Simulation summary

Compound; Symmetry; System; Theory; Tensile surface stress averaged over directions [N/m]
LaPtAl; Pnma; (001) surface, ending in Al over Pt; r2SCAN; 1.8